## methylated a-SiO2 slab modeling SiOCH, bearing 2.8 Si-CH3 groups and 1.4 OH groups per nm², (1,3-cyclohexadiene)(p-cymene)ruthenium adsorbed on a full inhibitor layer of bis(dimethylamino)dimethylsilane (bound by SiMe2(NMe2)2 + H* → SiC4H12N* + C2H7N; 0.7 per nm²), 1.45 nm² cell
rev-vdW-DF2//r2SCAN+rVV10 results
remark: not checked against measurements; one patch of a glass that a learned potential made; the slab may have a lower form
energy change on adsorption of the intact molecule (negative if bound): -0.77 eV